{"formula": "O₁₂Tl₆W", "sg": "No. 148", "xc": "r²SCAN", "ρ [g/cm^3]": 10.28, "decomposition energy (negative if stable) [meV atom⁻¹]": -3, "cohesive energy per atom [eV/atom]": 3.98}
{"formula": "Ge₂Li₇", "sg": "No. 164", "xc": "r²SCAN", "heat of formation [eV/atom]": -0.35}